## Pb8SSe7 [Pmmm], neutral Pb monovacancy (site 4 of 4), 32-atom cell
PBEsol results
remark: doubtful: the moment doesn't fit the electron count, so bands are partly filled on this k-mesh
net spin magnetisation per cell: 0.529 μ_B
maximum atom-resolved spin moment: 0.055 μ_B

## Sc2Se3 [P-31c], neutral Se self-interstitial, 40-atom cell, Se-rich
MACE-MPA-0 (machine-learned potential) results
E_f: 1.24 eV

## (100) CaPt2GeSi surface [P4/nmm], 8.5 Å film
PBEsol results
calculated E_gap: 0.00 eV

## paraelectric SbSI [Pnma], P substituting for Sb, 1 in 8
BEEF-vdW results
remark: doubtful: it includes the strain energy of another functional's geometry
ΔE_sub: 0.67 eV

## ScSbO3 [R3m]
PBEsol results
effective mass of electrons: 0.59 m₀

## In3Ga2AlAs6 [P1], S replacing As (site 1 of 3), 1 in 18
LDA results
remark: doubtful: it includes the strain energy of another functional's geometry
ΔE_sub: -0.22 eV

## CsTlCl2 [R3m]
DD-r2SCANH results
calculated largest Eg near the Fermi energy: 5.826 eV
calculated highest occupied to lowest unoccupied eigenvalue gap: 5.826 eV

## LiYbCu2P2 [P-3m1], (10-10) surface, 13.6 Å film
PBEsol results
workfunction: 4.96 eV

## (11-20) Co2AgAl surface [P3m1], 6.7 Å film
PET-OMat-S (machine-learned potential) results
specific surface energy: 1.27 J/m²

## Ta2WCo9, (0001) film, about 12 Å thick ({111} on the underlying cubic axes), with Rh for the outermost Co
HSE06 results
electronic DOS in a window of about ±0.2 eV centered on the Fermi energy: 0.436 states/eV per atom

## Ag7Cu2 [C2/m]
PBEsol results
remark: doubtful
electronic DOS in a window of about ±0.4 eV centered on the Fermi energy: 0.257 states/eV per atom

## Ti4MoIr3 [I4/mmm]
PBEsol results
volume: 14.6 Å3/atom

## (110) IrNiCu2 surface [P4mm], 3.7 Å film
HSE06 results
remark: doubtful: it includes the strain energy of another functional's geometry
specific surface energy: 1.71 J/m²

## (001) Au4Sn2Bi3 surface [C2/m], 8.1 Å film
PBEsol results
calculated E_gap: 0.00 eV

## (101) Ti4CoSn surface [P4/mcc], 6.0 Å film
r2SCAN results
workfunction: 3.99 eV

## (100) La4RuAu surface [C2/c], 8.3 Å film
r2SCAN results
specific surface energy: 0.85 J/m²

## La2FeCoO6 [R-3]
HSEsol results
maximum atom-resolved spin moment: 4.118 μ_B

## Ag2HgSI2 [Cmc21]
r2SCAN results
effective mass of electrons: 0.27 m₀

## Fr3IrF6 [Fm-3m], neutral F monovacancy, 30-atom cell
r2SCAN results
remark: doubtful: differences from other cells or methods may come from unequal k-meshes, smearings or other settings
maximum atom-resolved spin moment: 0.482 μ_B

## (110) Ca2Ti3O8 surface [C2/m], 15.7 Å film
BEEF-vdW results
IP: 6.34 eV

## WPd2Au2 [Cm]
MACE-MPA-0 (machine-learned potential) results
volume: 16.1 Å3/atom

## (001) Fe2Pd6Ag surface [C2/m], 7.6 Å film
PBEsol+DMFT results
largest long-lived d-shell local moment in the paramagnetic state: 3.128 μ_B
maximum instantaneous local moment of a d shell: 3.199 μ_B

## Ta2W3, (001)-oriented slab, about 8 Å thick ({100} on the underlying cubic axes), with Mo for the outermost W
HSE06 results
electronic DOS in a window of about ±0.2 eV centered on the Fermi energy: 1.205 states/eV per atom

## Pd2Au2Bi [P4/mbm], (100) surface, 10.8 Å film
PBEsol results
workfunction: 4.84 eV

## beta-InSe [P63/mmc], 2D form, 1 layer
LDA results
IP: 6.19 eV

## Sb2CrS6 [C2/m]
HSE06 results
net magnetic moment μ: 0.28 μB/atom

## (110) Fe4IrAl5 surface [P4/mmm], 8.2 Å film
HSE06 results
remark: doubtful: it includes the strain energy of another functional's geometry
specific surface energy: 1.05 J/m²

## (101) CaLaCo4Ge4 surface [P4/mmm], 11.1 Å film
PET-OMat-S (machine-learned potential) results
specific surface energy: 1.31 J/m²

## RuO2 [Pa-3]
AM05 results
electronic DOS in a window of about ±0.4 eV centered on the Fermi energy: 0.568 states/eV per atom

## Hf2Se3Te [P2/m], neutral O interstitial, 24-atom cell, from the pure elements
MACE-MPA-0+D3(BJ) (machine-learned potential) results
E_f: -2.52 eV

## (10-11) PtCu6 surface [R-3m], 6.9 Å film
PBEsol results
specific surface energy: 1.83 J/m²

## W2GeSi3 [P21/m], neutral Ge vacancy, 24-atom cell, from the pure elements
PET-OMat-S (machine-learned potential) results
E_f: 1.54 eV